Simulation summary

Formula & Case & Method & Remark & Core-level W 4f7/2 binding energy (from the Fermi level, calibrated to one measured line) [eV] & Core-level W 4f7/2 binding-energy shift (relative to the substrate's own line) [eV] \\
\hline
W(110) (clean surface) & surface W atom (bonded to 10 W, and to 2 C of the adsorbate; level with the adsorbate-free surface's top heavy atom; one of 2 alike) beside intact adsorbed pyrrole, at a coverage of 0.88/nm² & PBEsol ΔSCF on r2SCAN+rVV10 geometries & its lab check passed, but had no case like this & 31.02 & -0.37 \\